formula	case	method	remark	ionization potential [eV]
HfS3 (hafnium sulfide)	nanosheet	DFT-PBE	-	6.1
ordered W0.5Mo0.5O3	nanosheet	DFT-PBE	doubtful	8.9
Sc2SeTe2	nanosheet	DFT-PBE	-	5.3
MgBi2Se4 (magnesium bismuth selenide)	nanosheet, same cell size and shape as MgIn2Se4	DFT-PBEsol	-	4.9
PbSnO2 (lead tin oxide)	nanosheet, in-plane uniaxial ε = +1%, ⊥ shortest lattice translation	MS2	-	4.8
CoBr2 (cobalt bromide)	nanosheet	DFT-PBE	not the ground state; doubtful	6.1
SnSe2 (tin selenide)	nanosheet	DFT-PBEsol	-	6.0
KBiCl4 (potassium bismuth chloride)	nanosheet	DFT-PBE	-	7.4
WO2 (tungsten oxide)	nanosheet	DFT-PBEsol	-	6.4
Bi2BrICl4	nanosheet, both in-plane lattice constants changed by +1.5%	DFT-PBEsol	doubtful	7.3
ordered InTe0.5Se0.5	nanosheet, both in-plane lattice constants changed by +1%	DFT-r2SCAN	-	5.4
NiCl2 (nickel chloride)	nanosheet	DFT-r2SCAN	-	7.3